Computed values

formula & space group & theory & remark & result \\
\hline
Ba₃SrZn₂ & P4/mmm & DFT-r2SCAN & - & local magnetic moment on Sr 0.10 Bohr magnetons; local magnetic moment on Zn 0.05 Bohr magnetons \\
Zr₂NiN & Cmcm & DFT-r2SCAN & - & ρλ along the worst axis 16.5 ×10⁻¹⁶ Ω m² \\
BiCrO₄ & Cmcm & r2SCAN+U & - & Cr spin moment magnitude (with SOC) 0.76 Bohr magnetons \\
Ba₄Bi₃MgO₁₂ & Im3̄m & DFT-r2SCAN & metallic, and in good metals electrons carry most of the heat & K/G 1.58; v_l 5.38 km/s; shear-wave speed c_s 3.15 km/s; mean sound velocity v_m 3.50 km/s; Debye characteristic temperature 419 K; minimal lattice thermal conductivity (k_min) 1.1 W/(m K) \\
Ca₃PdGa₃Si₂ & P6̄2m & DFT-r2SCAN & - & ρλ along the worst axis 31.5 ×10⁻¹⁶ Ω m² \\
Cr2UTcO8 & Cmmm & r2SCAN+U & - & energy offset ΔE to the next same-spin valence band 0.56 eV \\
PaI₂Br₂ & Pbam & DFT-HSE06 & - & computed smallest direct gap 2.32 eV \\
K2ZnGeO4 & Pca21 & DFT-HSE06 & - & computed band gap 4.82 eV \\
Y₃InO & P4/nmm & DFT-r2SCAN & - & interband imaginary permittivity ε″ at 3 eV 8.6; interband imaginary permittivity ε″ at 5 eV 5.8 \\
TaNi₂TeSe & Pnma & r2SCAN+rVV10 & - & average Bader volume of Ni 12.2 Å^3; average Bader volume of Ta 13.4 Å^3; average Bader volume of Te 28.4 Å^3; average Bader volume of Se 26.2 Å^3 \\
Co₅Ru & Cm & DFT-r2SCAN & - & zz component of the Ru electric-field-gradient tensor in its principal axis system 4.77 ×10²¹ V/m²; electric field gradient asymmetry η at the ruthenium nucleus 0.34; Ru NQCC (absolute value) 53.0 MHz; highest Ru NQR frequency 15.6 MHz \\
La2SeSF2 & P4mm & DFT-r2SCAN & - & pressure coefficient of the band gap dE_g/dP -20.1 meV/GPa; computed band-gap deformation potential dE_g/d ln V 1.86 eV; computed a_V (lowest direct gap) 1.92 eV; hydrostatic bulk modulus 92.6 GPa \\
Ti₄TaN₄ & I4/m & DFT-r2SCAN & - & stiffness matrix element C11 536 GPa; stiffness matrix element C12 172 GPa; stiffness matrix element C13 135 GPa; stiffness matrix element C33 482 GPa; stiffness matrix element C44 137 GPa; stiffness matrix element C66 170 GPa \\
YRhPdAu & Pmmm & DFT-r2SCAN & - & 4d-projected electron count per Y site in the occupied bands 2.1; occupied Y 4d band centre relative to E_F -2.81 eV; 4d-projected electron count per Rh site in the occupied bands 8.5; occupied Rh 4d band centre relative to E_F -1.60 eV; 4d-projected electron count per Pd site in the occupied bands 9.3; occupied Pd 4d band centre relative to E_F -2.69 eV \\
LaTiSi & P4/nmm & DFT-r2SCAN & With all its spins parallel, the crystal lies 26 meV per spin above this order in r2SCAN, which is far more than in the model. So its spins don't follow the model, and none of these values can be relied on & mean Ti spin magnetic moment including the spin polarization it induces 1.26 Bohr magnetons \\
RbMnO₄ & Pnma & DFT-r2SCAN & - & formation energy -1.57 eV atom⁻¹ \\